Compound; Case; Functional; Remark; log10 of the site-normalised net rate (s⁻¹) at 250 °C, parallel reactions not considered; log10 of the site-normalised net rate (s⁻¹) at 400 °C, parallel reactions not considered; log10 of the site-normalised net rate (s⁻¹) at 550 °C, parallel reactions not considered
model native oxide of W: a-WO3, 4.1 OH nm⁻²; "reaction [C4H9O3P]H* + MoCl5 → [C4H9O3P]MoCl4* + HCl at a full inhibitor layer of butylphosphonic acid (bound by BuPO3H2 + OH* → PC4H10O3* + H2O; 1.4 per nm²), less one molecule per cell,, 1.46 nm² supercell, gas pressure 10 Pa"; transition-state theory on rev-vdW-DF2//r²SCAN+rVV10; "not checked against measurements; from a constrained structure, not a true saddle; one patch of a glass that a learned potential made; the true top may be higher; with estimated vibrations"; 1.5; 0.9; 0.6